Compound  Case  Method  Remark  Shortest bond length Ga-O [Å]  Longest bond length Ga-O [Å]  Bond length Ga-O (to the adsorbate) [Å]
clean β-Ga2O3(010) surface  surface Ga atom (bonded to 3 O, and to O of the adsorbate; 0.2 Å below the adsorbate-free surface's top heavy atom) beside reacted MoO2Cl2 (split into ClMoO2 (on Ga and O) and Cl (on Ga)), coverage 0.73 per nm²  r²SCAN+rVV10  the surface is metastable, as it has a lower form; other products may be lower  1.76  1.92  1.90